| formula | symmetry | system | functional | bulk modulus B [GPa] |
|---|---|---|---|---|
| Hf₂Fe₂Ir₂TlGa | P-4m2, #115 | - | PET-OMat-S (machine-learned potential) | 173 |
| LiVPtZn | F-43m, #216 | on the lattice of LiNbPtZn | PBEsol | 103 |